## ZB indium monophosphide, v_In–H_i complex, charge -1, spin 1/2, about Cs symmetry, nucleus: H with 1 P at 1.42 Å, part of the defect, 3.41 Å from the atom with the most spin
PBEsol on HSE06 geometries results
isotropic ¹H hyperfine coupling a: 0.30 MHz
axial ¹H hyperfine coupling b (A∥ = a + 2b): 1.42 MHz
net spin on the atom (in its Voronoi cell): 0.011 electrons

## the reaction HCOOH* → HCO* + OH* on Rh(111) precovered with 1.9 (EtCp) per nm², 1.57 nm² cell
RPBE//rev-vdW-DF2 results
remark: the reactant is unbound in this method, so this means little
activation barrier from the adsorbed reactant: 0.28 eV

## hydroxylated anatase TiO2(001) at a terminal OH coverage of 4.7 nm⁻², O atom (in C4H10AlO; bonded to C and Al; accepting an H bond from O) of the adsorbed product of the step O-H* + AlMe2(OiPr) → O-AlMe(OiPr)* + CH4, coverage 0.78 × 10¹⁴ cm⁻²
HSE06 ΔSCF on r²SCAN+rVV10 geometries results
remark: its lab check passed, but had no case like this; the real surface's full reconstruction is left out; the product may have lower forms
core-level O 1s binding energy (from the vacuum level of the adsorbate-free surface, calibrated to one measured line): 536.89 eV
core-level O 1s binding-energy shift (relative to the substrate's own line): 1.13 eV

## Pca2₁ ZrO2 with 18.8% Tb on cation sites, compensated by vacancies on 4.69% of O sites, σ = 0, Zr26Tb6O61 SQS (one configuration), monodomain, direction 1 = longest axis, direction 3 = +P defined from the fluorite structure
r2SCAN meta-GGA results
remark: not checked against measurements; the polar phase is strongly distorted; a more distorted form of the stress-free polar phase is lower
elastic constant C11: 297 GPa
elastic constant C22: 366 GPa
elastic constant C33: 365 GPa
elastic constant C23: 127 GPa
elastic constant C13: 95 GPa
elastic constant C12: 121 GPa

## Si(100)-(2×1), with one H on each dimer atom, band of the rock of CH3 bonded to N (mixed with the antisymmetric N-C stretch of CH3 bonded to N; the 3rd highest in wavenumber of 3 such; 2 modes per cell) at the reacting site after the step Si-H* + Mo(NtBu)2(NMe2)2 → Si-Mo(NtBu)2(NMe2)* + HNMe2, 1.2 nm² cell
r²SCAN+rVV10 results
remark: not checked against measurements; the product may have lower forms
infrared intensity (per cell, field normal to the surface): 0.0 km/mol

## hexagonal gallium mononitride, O_N–H_i complex, total magnetic moment 1 μB for q = +1 and 0 μB for q = 0, metastable configuration at q = +1
DD-r²SCAN results
remark: one charge is never the lowest (negative U); the pair isn't bound at some charges
mass-weighted displacement ΔQ between the charge states (+1/0): 2.25 amu^½ Å
largest displacement of an atom between the charge states (+1/0): 0.37 Å

## bare monoclinic ZrO2(-111), O atom (bonded to C, and to Zr of the surface; O-C 1.16 Å, O-surface Zr 2.49 Å; one of 2 alike) of intact adsorbed dicobalt hexacarbonyl tert-butylacetylene, coverage 0.75 per nm²
r²SCAN ΔSCF on r²SCAN+rVV10 geometries results
remark: its lab check passed, but had no case like this; at best metastable, as a reacted form is lower
initial-state part of the O 1s shift (relative to the substrate's own line): 2.43 eV

## β-ZrF4(100) with one added ZrF4 unit, ligand transfer F* + SnCl4 → Cl* + SnFCl3, which hands Cl to the added Zr atom (originally bonded to 6 F), 1.54 nm² cell
r²SCAN+rVV10 results
length of the new Cl-Zr bond in the product: 2.33 Å

## α-cristobalite SiO2(101) surface with 4.9 single silanol groups per nm², band of the antisymmetric Si-C stretch of CH3 bonded to Si (mixed with the rock of CH3 bonded to Si; skeletal bend at Si bonded to two C, N and O; one mode per cell) at the reacting site after the step O-H* + SiMe2(NMe2)2 → O-SiMe2(NMe2)* + HNMe2, in-plane cell area of 1.6 nm²
rev-vdW-DF2 results
remark: not checked against measurements; the product may have lower forms
infrared intensity (per cell, field normal to the surface): 4.4 km/mol

## amorphous oxide with a metal composition of In:Ga:Zn = 1:3:2, O atom (bonded to 3 Ga; 3.17 Å from the defect) at an O vacancy holding one H (charge -1; as H on metal; the missing O was bonded to 2 Ga and 1 Zn; nearest metals Ga at 1.5 Å, Ga at 1.7 Å, Zn at 2.3 Å, Ga at 3.2 Å and Ga at 3.3 Å)
HSE06 on r²SCAN geometries results
remark: such values missed their lab check; a learned potential made the glass; metals trap two of the electrons, and in HSE06 such forms are almost never as stable as charge +1
quadrupole coupling C_Q of ¹⁷O: 4.87 MHz

## wurtzite aluminium nitride (P63mc), O_N–O_N complex, charge -1, spin 1/2, about C1 symmetry, nucleus: Al with 1 O at 1.91 Å and 3 N at 1.93 to 1.98 Å, with the most spin
r²SCAN on HSE06 geometries results
remark: this charge is never the stable one; the isotropic part lacks core polarization
isotropic ²⁷Al hyperfine coupling a: 214 MHz
axial ²⁷Al hyperfine coupling b (A∥ = a + 2b): 15.6 MHz

## gaseous YEt(NH2), name: amido(ethyl)yttrium
ωB97M-V//ωB97X-D3(BJ) results
remark: not checked against measurements
adiabatic ionization energy (the cation is rearranged): 5.17 eV

## (0001) surface of α-Al2O3, hydroxylated with 15.3 bridging OH per nm², reaction O-H* + Al(acac)3 → O-Al(acac)2* + Hacac (first ligand exchange), in-plane supercell area of 1.37 nm²
transition-state theory on rev-vdW-DF2//r²SCAN+rVV10 results
remark: r2SCAN+rVV10 missed its lab check on barriers; a higher saddle may lie on the way; crowded by its periodic images; other bonds change too; the products lie above the transition state
log10 of the rate constant of crossing the barrier in s⁻¹ (from the adsorbed state, 100 °C): 1.2
log10 of the rate constant of crossing the barrier in s⁻¹ (from the adsorbed state, 200 °C): 3.7
log10 of the rate constant of crossing the barrier in s⁻¹ (from the adsorbed state, 300 °C): 5.3
log10 of the rate constant of crossing the barrier in s⁻¹ (from the adsorbed state, 400 °C): 6.4

## monolayer CuLaP2Se6 in the CuInP2S6 structure, in a form with the mobile ion in the middle plane, moved towards the phosphorus, on the polar form's lattice
DFT-LDA results
remark: not checked against measurements
energy relative to the polar form: 132.37 meV per 10-atom cell

## rutile-structured TiO2 with 2 strontium substituted for titanium and 2 missing oxygen atoms per 8 formula units, lowest-energy configuration found, relaxed to zero stress, space group P1, parent rutile axes with a ≤ b
DFT-LDA results
remark: the same calculation in r2SCAN+rVV10 missed its lab check; the rutile cell is probably only metastable; the rutile cell is partly reconstructed; functionals give different forms of the rutile cell; undoped rutile TiO2 comes out much too soft
soft-mode share of the ionic permittivity along b: 0.11

## amorphous oxide with a metal composition of In:Ga:Zn = 1:4:1, O atom (bonded to 2 In and 1 Zn; 3.17 Å from the defect) at an O vacancy (charge +2; the missing O was bonded to 1 In, 1 Ga and 1 Zn; nearest metals Ga at 2.4 Å, Zn at 2.6 Å, In at 2.6 Å, Ga at 2.8 Å and Ga at 2.9 Å)
r2SCAN meta-GGA results
remark: not checked against measurements; a learned potential made the glass; without the cell's charged background, about 0.2 eV higher per unit of positive charge; with the core hole its sign may differ
initial-state O 1s binding-energy shift (relative to its element's mean in the defect-free film): -0.06 eV
initial-state O 1s binding-energy shift (relative to the same atom without the defect): 0.30 eV

## ordered Hf0.5Zr0.5O2 (Pc), Al_Zr–H_i complex, μ_tot(q = 0) = 0 μB, μ_tot(q = -1) = 1 μB
HISS results
remark: one charge is never the lowest (negative U); from an extrapolated curve; such barriers missed their lab check, and real ones can be far lower
Marcus capture barrier (electron capture at charge 0): 0.09 eV

## beta-moly disilicide, Pd_i
r²SCAN with HSE06 band edges results
remark: a lower state may be missing; this method missed its lab check
only stable charge: 0.00 e

## H interstitial close to the Ge(001)/HfO2 interface, 0.2 Å into the amorphous HfO2 from interface 1, the upper (001) face of Ge against HfO2, bonded to 1 O at charge +1, bonded to 1 O at charge -1
r2SCAN meta-GGA results
remark: one site in one model; one charge is only metastable; includes a wider rearrangement of the stack; the H stays a proton, with its electrons on the stack's own atoms; its depth differs with its charge; the same calculation in HSE06 missed its lab check
transition level above valence band of Ge (+1/0): 0.53 eV
transition level above valence band of Ge (+1/-1): 0.39 eV

## cubic diindium trioxide, Mn_In, C2-symmetric In site, charge +1, 3 unpaired electrons, free-carrier scattering excluded
PBEsol (partly with r²SCAN force constants) + T-matrix and Boltzmann transport results
remark: the same calculation in r2SCAN missed its lab check on dopants that give free carriers; the defect's scattering is probably a little low; leaves out scattering by the defect's spin or reorientation
lattice thermal conductivity at 300 K (1e17 defects/cm³): 12.8 W/(m K)
lattice thermal conductivity at 300 K (1e18 defects/cm³): 12.8 W/(m K)
lattice thermal conductivity at 300 K (1e19 defects/cm³): 12.7 W/(m K)
lattice thermal conductivity at 300 K (1e20 defects/cm³): 11.8 W/(m K)
lattice thermal conductivity at 300 K (1e21 defects/cm³): 8.52 W/(m K)

## C-doped Si3Ge (P-4m2, 1.56% of Ge sites substituted, 1.9×10²⁰ cm⁻³), long-range-ordered alloy, regularly spaced neutral dopants, constrained to the pristine r2SCAN cell, no SO coupling
TASK on r²SCAN geometries results
remark: the same calculation in HSE06 missed its lab check
calculated change in the band gap on doping (between the host-like band edges): 0.006 eV

## non-crystalline In-Zn oxide of metal composition In:Zn = 1:2, O atom (neighbours Zn at 1.95 Å (which has 4 O), In at 2.06 Å (5 O), In at 2.13 Å (4 O); 2.65 Å from the defect) at an O vacancy holding two H (charge 0; as two H on metals; the missing O was bonded to 2 In and 2 Zn; nearest metals Zn at 1.9 Å, In at 2.4 Å, Zn at 2.6 Å, In at 2.8 Å and Zn at 3.0 Å)
r²SCAN ΔSCF results
remark: not checked against measurements; a learned potential made the glass
core-level O 1s binding-energy shift (relative to its element's mean in the defect-free film): -0.66 eV

## adsorbate-free monoclinic HfO2(-111), band of the C-H stretch of CH3 bonded to N (the lower in wavenumber of 2 such; one mode per cell) at the reacting site after the step SiMe2(NMe2)2 → SiMe2(NMe2)* + NMe2*, in-plane cell area of 1.3 nm²
r²SCAN+rVV10 results
remark: the product may have lower forms
mean length of the stretching bonds: 1.093 Å
Cartesian force constant between the bond's two atoms (along the bond): 29.8 eV/Å²

## amorphous In-Zn oxide (In:Zn = 2:1), O atom (bonded to 1 In and 3 Zn at 1.94 to 2.30 Å), defect-free, quenched sample 6
HSE06 on r²SCAN geometries results
remark: such values missed their lab check; a learned potential made the glass
quadrupole coupling C_Q of ¹⁷O: -2.91 MHz